Simulation summary

| Formula | Method | Shortest bond from adsorbate Al to surface Ir [Å] | Shortest bond from adsorbate Al to surface Al [Å] | Shortest bond from adsorbate C to surface Ir [Å] | Longest Al-C bond length within the adsorbate [Å] | C-H bond length within the adsorbate [Å] |
|---|---|---|---|---|---|---|
| adsorbed Al(CH3)2 on Al/Ir-terminated IrAl(110) | rev-vdW-DF2 | 2.39 | 2.94 | 2.23 | 2.49 | 1.10 |